Calculated properties

Calculations on the gas-phase dissociative electron attachment e⁻ + SnF4(NMe3) → SnF4⁻ + NMe3 with r2SCAN-D4//ωB97X-D3(BJ) (remark: not checked against measurements) yield a thermodynamic energy threshold E_thr at 0 K of -1.04 eV.
With r2SCAN+rVV10, we obtain for layered hexagonal Al₀.₆₇Sc₀.₃₃N doped with 16.7 cat% Ga, held flat (zero pressure, one Al₂₄Sc₁₆Ga₈N₄₈ SQS) an a-axis lattice parameter of 3.434 Å and a unit-cell dimension along the c axis of 4.346 Å.
With r2SCAN+rVV10, we obtain for perovskite-type SrHfO₃ with 2 Ta on the Hf sublattice and 1 vacancy on the Sr sublattice per 8 formula units (relaxed to zero stress, lowest-energy configuration sampled, SG P1) (remark: not checked against measurements) a mean distance between strontium and its coordinating neighbours of 2.713 Å, a minimum bond length around Sr of 2.511 Å, an effective co-ordination number of strontium of 9.2, a largest Sr displacement magnitude u_max from ideal positions of 0.14 Å, a mean distance between hafnium and its coordinating neighbours of 2.071 Å and a minimum bond length around Hf of 2.025 Å.
Calculations on the reaction NH2* → NH* + H* on Si-terminated C49-TiSi2(021) (axes a < c < b) with RPBE//rev-vdW-DF2 yield a transition-state energy relative to the adsorbed reactant of 1.29 eV.